When the complex formed by a Ga substitutional on Hf and a vacancy on the O sublattice in ordered Hf$_{0.5}$Zr$_{0.5}$O$_2$ [Pc] (polar orthorhombic phase, Hf and Zr in alternate (001) planes, charge +2, spin 1/2, on the O site with 2 Hf and 1 Zr at a mean 2.11 Å, about C1 symmetry, nucleus: Hf with 7 O at 2.01 to 2.41 Å, 2.41 Å from the atom with the most spin) is calculated with hybrid DFT (HSE06) (remark: the isotropic part lacks core polarization), the ¹⁷⁷Hf Fermi contact hyperfine interaction is -9.19 MHz and the axial part (A∥ − A$_{iso}$)/2 of the ¹⁷⁷Hf hyperfine tensor is -0.65 MHz.
We ran hybrid DFT (HSE06) on a Sr substitutional on Hf in o-HfO$_2$ [Pca2$_1$] (charge -1, spin 1/2, about C1 symmetry, nucleus: Hf with 7 O at 2.02 to 2.24 Å, 2.08 Å from the atom with the most spin) (remark: this charge is never the stable one; the electron may be partly the host's own; the isotropic part lacks core polarization) and found that its ¹⁷⁷Hf Fermi contact hyperfine interaction is -25.7 MHz and its axial part (A∥ − A$_{iso}$)/2 of the ¹⁷⁷Hf hyperfine tensor is -0.82 MHz.